[r2SCAN+rVV10] GaN(101̄0), initially unterminated, after 4.1 N/nm² were exchanged for 3 Cl each, lateral cell area of 0.99 nm² (remark: a rebuilt layer, which a real surface needn't reach; from a provisional projection): mean Cl-Ga ICOHP for added chlorine bonded to 2 Ga = -4.83 eV, ICOBI_avg (Cl–Ga) for added Cl with 2 Cl–Ga bonds = 0.59